compound, system, theory, remark, anharmonic wavenumber (Morse estimate) [cm-1]
"OH/4H-SiC(0001) (1 ML, Si on-top sites)", "band of the O-H stretch of weakly hydrogen-bonded OH bonded to Si (6 modes per cell) at the reacting site after the step O-H* + MoO2Cl2 → O-MoO2Cl* + HCl, computational cell 1.0 nm² in area", r²SCAN+rVV10, an idealized termination; the product may have lower forms; rough for a hydrogen-bonded group, 3507
hydroxyl-terminated monoclinic HfO2(-111) with 2.3 terminal and 2.3 bridged OH per nm², "band of the O-H stretch of hydrogen-bonded OH bonded to two Hf (one mode per cell) at the reacting site after the step O-H* + HfCp2Cl2 → O-Hf(C5H5)2Cl* + HCl, computational cell 1.3 nm² in area", r²SCAN+rVV10, such values missed their lab check in r2SCAN+rVV10; the product may have lower forms; rough for a hydrogen-bonded group, 3176
"AlN(10-10), with one OH on each top Al and one H on each top N", "band of the O-H stretch of weakly hydrogen-bonded OH bonded to Al (one mode per cell) at the reacting site after the step O-H* + MoO2Cl2 → O-MoO2Cl* + HCl, 0.9 nm² cell", r²SCAN+rVV10, the product may have lower forms; rough for a hydrogen-bonded group, 3590
Q³ α-cristobalite SiO2(101) surface (4.9 SiOH nm⁻²), "band of the O-H stretch of hydrogen-bonded OH bonded to Si (the higher in wavenumber of 2 such; one mode per cell) at the reacting site after the step O-Ru(C5H5)(CO)2* + H2O → O-Ru(OH)(CO)2* + CpH (earlier: RuCpEt(CO)2 binds at O-H and loses Et as C2H6), computational cell 1.6 nm² in area", r²SCAN+rVV10, such values missed their lab check in r2SCAN+rVV10; the product may have lower forms; rough for a hydrogen-bonded group, 3419